Computed values

In₂CS (space group R3m), (112̄0) surface plane, 5.8 Å thin film by PBE -> mean nearest-neighbor separation 2.264 angstrom, film thickness (nucleus to nucleus) 4.184 angstrom, minimum distance between any two atoms 2.136 angstrom
ZnGeO3 (space group C2/m) by PBE+D3(BJ) -> heat of formation -1.5 eV per atom
RuNi intermetallic (space group R3̄m), (101̄0) surface plane, 5.2 Å thin film by PBE -> work function φ 4.7 eV
SnGe₃Te₄ (space group Pm3̄m) by PW91 (remark: doubtful: it includes the strain energy of another functional's geometry) -> mixing energy relative to SnTe and GeTe in the Fm3̄m structure 26.16 meV atom⁻¹
Zr, (101̄0) slab, t ≈ 11 Å, outermost Zr atoms replaced with Ta by LDA -> DOS within ~0.2 eV of E_F 1.559 states/eV per atom
tin germanide SnGe₂ (space group P3m1), In substituting for Sn (site 2 of 2), 1 of 8 replaced by r²SCAN -> DOS within ~0.4 eV of E_F 0.119 states/eV per atom
Bi, (0001) slab, t ≈ 8 Å, outermost Bi atoms replaced with Sb by HSE06 (remark: doubtful: the k-points may have missed a band edge, or a crossing of bands) -> work function φ 5.0 eV
Al₂NP (space group P3m1), (112̄0) surface plane, 8.7 Å thin film by PBE -> theoretical minimum direct band gap 1.117 eV
CdCl2-type MgCl₂, freestanding sheet, 2 layers thick by LDA -> theoretical minimum direct band gap 5.444 eV; vs experiment: bulk MgCl2 (R-3m): band gap 9.2 eV
tantalum niobium nitride Ta₂NbN₃ (space group P6̄m2), neutral N vacancy (next to 3 Nb and 3 Ta), 24-atom cell, chemical potentials of the pure elements by SevenNet-0 (machine-learned potential) -> E_form 3.4 eV
Ta3Al5 (space group P4/mmm), neutral Ta vacancy (site 1 of 3), 32-atom cell, Al-rich by MACE-MPA-0 (machine-learned potential) -> E_form 1.0 eV
delafossite CuInO₂ (space group R3̄m), neutral Cu self-interstitial, -2% biaxial strain in the (0001) plane, 28-atom supercell by PBE -> maximum host-atom displacement 0.384 angstrom
TiSiO₄ (space group I4₁md) by MACE-MPA-0 (machine-learned potential) -> cell volume per atom 9 Å³ per atom
hafnium tantalum silicide HfTaSi (space group Amm2), (0 1 0) surface plane, 7.1 Å thin film by PBEsol (remark: doubtful: it includes the strain energy of another functional's geometry) -> γ_surf 2.3 J m⁻²
HfSnTe₂S₂ (space group P2/m) by r²SCAN+D3(BJ) -> mass density 6.105 g cm⁻³, mean nearest-neighbor separation 2.682 angstrom, unit-cell parameter a 6.585 angstrom, lattice constant b 3.737 angstrom, unit-cell parameter c 6.863 angstrom, lattice parameter β (conventional cell) 96.80 °
gallium aluminum oxide GaAlO₃ (space group R3̄), (101̄1) surface plane, 12.1 Å thin film by PBEsol -> mean nearest-neighbor separation 1.836 angstrom, film thickness (nucleus to nucleus) 11.86 angstrom, minimum distance between any two atoms 1.750 angstrom
Ba₂F₂ICl (space group P4mm) by HSE06@PBE -> theoretical band gap 5.5 eV
rutile MoO2 (space group P42/mnm), (001) surface, 6.7 Å film by r²SCAN -> γ_surf 1.6 J m⁻²
yttrium niobium oxide YNbO₄ (space group P2/c) by r²SCAN (remark: doubtful: it includes the strain energy of another functional's geometry) -> heat of formation -3.5 eV per atom
tetragonal Mn₂As (space group P4/nmm) by PBE -> net spin moment 1.7 μ_B/atom
Li₄PbSe₂I₂ (space group P4/mmm), S substituting for I (8-fold site), S doping level: 12.5% by PBE (remark: doubtful: the moment doesn't fit the electron count, so bands are partly filled on this k-mesh) -> total spin moment m_s of the cell 0.587 μB, largest local magnetic moment (spin contribution) 0.026 μB
HfZrSeS₃O₂, freestanding sheet by LDA (remark: doubtful: the cell and its end members may not have kept one structure) -> alloy formation energy referenced to the corresponding HfZrSeS₅ and HfZrSeO₅ sheets 181.2 meV atom⁻¹
Ni₂GeSi (space group Pmn2₁), (1 0 0) surface plane, 10.2 Å thin film by PBE -> mean nearest-neighbor separation 2.302 angstrom, film thickness (nucleus to nucleus) 8.645 angstrom, minimum distance between any two atoms 2.242 angstrom
Ge2SSe, Al substituting for Ge (next to 2 S and 1 Se) in a sheet, 25% Al by HSE03 (remark: doubtful: the step to a band edge, which was taken from another method's bands, may not hold here) -> work function φ 3.7 eV